{"compound": "IGZO", "space_group": "P2/m, #10", "system": "nearest-neighbor H_{i}–Va_{In} pair, Ga and Zn ordered in rows, charge -1, spin 1/2, on the In site with 6 O at a mean 2.19 Å, about Cs symmetry, nucleus: Ga with 5 O at 1.87 to 2.17 Å, 3.7 Å from the atom with the most spin, mean of 2 alike", "method": "PBEsol on HSE06 geometries", "⁶⁹Ga quadrupole coupling constant [MHz]": 8.31, "atomic spin population (Voronoi partitioning) [electrons]": -0.001}
{"compound": "gas-phase reaction PtMe2(cod) + NH3 → PtMe(NH2)(cod) + CH4", "system": "cod: 1,5-cyclooctadiene", "method": "transition-state theory on r2SCAN-D4//PBE0-D3(BJ)", "remark": "not checked against measurements; the barrier from the reactants' complex may be much higher", "lg(k′/s⁻¹) at 200 °C and 100 Pa coreactant partial pressure, pseudo-first-order": -13.8, "lg(k′/s⁻¹) at 300 °C and 100 Pa coreactant partial pressure, pseudo-first-order": -11.0, "lg(k′/s⁻¹) at 400 °C and 100 Pa coreactant partial pressure, pseudo-first-order": -9.0}
{"compound": "wurtzite aluminum nitride", "space_group": "P63mc, #186", "system": "Va_{N}, in its lowest form at each charge", "method": "DD-r2SCAN", "remark": "not checked against measurements", "relaxation volume of the defect with charge 0 [Å³]": -0.2, "dE_f/dε for biaxial strain in the (001) plane, tension positive, q = 0 [meV/%]": 19, "strain derivative of the defect formation energy for uniaxial stress along [100] (tensile strain positive), charge state 0, minimum over defect orientations [meV/%]": -13, "maximum ∂E_form/∂ε over orientations, uniaxial tension along [100] with lateral relaxation, charge state 0 [meV/%]": 46}
{"compound": "the gas-phase dissociation Ga(GeH3)Cl2 → GaCl2 + GeH3", "method": "PBE0-D3(BJ)//ωB97X-D3(BJ)", "remark": "not checked against measurements", "bond dissociation energy D_0 [eV]": 2.78}